First-principles data

layered hexagonal (held flat) AlN with Sc on 33.3% of the cation sites, clamped to the wurtzite phase's (0001) plane at 0% biaxial strain, one quasi-random Al32Sc16N48 cell by r2SCAN+rVV10 => volume per cation site 20.64 Å³, c/a ratio 1.374, mean in-plane stress (positive if tensile) -25.7 GPa
Al,W-codoped polar orthorhombic Hf0.5Zr0.5O2 (Pca2₁) with 12.5% Al and 6.25% W on the cation sites, σ = 0, single SQS configuration, Hf13Zr13Al4W2O64 by r2SCAN+rVV10 => volume per cation site 33.07 Å³, mean polar displacement of the anions from their fluorite sites 0.191 Å
gadolinium-doped HfO2 in the polar Pca2_1 phase, Gd on 6.25% of cation sites with compensating V_O on 1.56% of O sites, σ = 0, single SQS configuration, Hf30Gd2O63 by r2SCAN+rVV10 => volume per cation site 33.56 Å³, mean polar displacement of the anions from their fluorite sites 0.274 Å
Si-substituted wurtzite Al0.67Sc0.33N (cation-site fraction 18.8%) with compensating cation vacancies (cation-site fraction 6.25%), σ = 0, single SQS configuration, Al20Sc16Si9N48 by r2SCAN+rVV10 => volume per cation site 22.47 Å³, c/a ratio 1.495, mean internal parameter u 0.4048